* HgAs2 (C2/m): r2SCAN+rVV10 5d-projected local density of states at the Fermi level per eV per mercury atom 0.005, 4s-projected local density of states at the Fermi level per eV per arsenic atom 0.006, 4p-projected local density of states at the Fermi level per eV per arsenic atom 0.12
* tetragonal Ca2AgNi2V3O12 (I4_1/acd, tetragonal): HSE06 calculated min. direct gap 3.56 eV